Computed values

| Crystal | Case | Theory | Remark | Nuclear quadrupole coupling constant C_Q of ¹⁷O [MHz] | Quadrupolar asymmetry parameter ηQ |
|---|---|---|---|---|---|
| amorphous InGaZnO4 (a-InGaZnO4) | O atom (bonded to 2 In and 2 Zn at 1.94 to 2.17 Å), defect-free, quenched sample 1 | r2SCAN | such values missed their lab check; a learned potential made the glass | 1.78 | 0.31 |